DFT results

We ran r2SCAN on ZrTi$_{3}$Au$_{4}$Al$_{4}$ (space group C2/m, No. 12) (remark: doubtful: the cell and its end members may not have kept one structure) and found that its ΔE$_{mix}$ vs. P63/mmc TiAuAl and P63/mmc ZrAuAl is 8.823 meV per atom.